DFT results

Within r²SCAN, ordered Mg0.5Zn0.5O in P3m1 (remark: doubtful: it includes the strain energy of another functional's geometry) is found to have a total energy with respect to the R3m structure of -18.75 meV per atom.
fluorite-type CoSi2 was studied in PBE, where its length of lattice vector a equals 5.358 angstrom, its theoretical density equals 4.970 g cm⁻³, its mean nearest-neighbour (NN) spacing equals 2.320 angstrom, its shortest Si–X distance (X in the first shell) equals 2.320 angstrom and its distance from silicon to the furthest atom in its first coordination sphere equals 2.320 angstrom. When it is measured, a = 5.365 Å (cubic) and the density is 4.95 g/cm³ (cubic).
Pb3F5I in Cmc21 (at 1.5 GPa) was studied in LDA, where its calculated band gap Eg equals 3.1 eV.
Within PBEsol, InBPAs in Ima2 is found to have a theoretical density of 5.126 g cm⁻³, a mean nearest-neighbour (NN) spacing of 2.194 angstrom, a length of lattice vector a of 7.286 angstrom, a length of lattice vector b of 7.286 angstrom and a lattice parameter c of 11.30 angstrom.
ordered Ga0.5Al0.5As in P3m1 was studied in SevenNet-l3i5 (machine-learned potential), where its formation energy equals -0.4 eV/atom.
stannite Cu2ZnGeSe4 in I-42m (at 4 GPa) was studied in r²SCAN, where its length of lattice vector a equals 5.483 angstrom, its lattice parameter c equals 11.01 angstrom, its theoretical density equals 5.831 g cm⁻³, its mean nearest-neighbour (NN) spacing equals 2.364 angstrom and its mean distance between the germanium site and the 4 closest atoms equals 2.379 angstrom. In experiments on Cu2ZnGeSe4 (stannite, I-42m) at ambient pressure, a = 5.61, c = 11.047 Å (300 K) and the density is 5.48 g/cm³ (pycnometry).
SnZrPb2Se6 in Cm (shear strain of +0.75% between the [100] and [010] directions) was studied in PBEsol, where its directional harmonic mean hole mass ⟨1/mh*⟩⁻¹ equals 0.815 m_0, its E_strained − E_unstrained equals 0.057 meV per atom and its shear stress τ equals 0.081 GPa.
ordered Hf0.5Ti0.5O2 in P-421m (+1% [100] uniaxial strain, lateral dimensions fixed) was studied in B3LYP, where its calculated minimum direct energy gap equals 4.185 eV.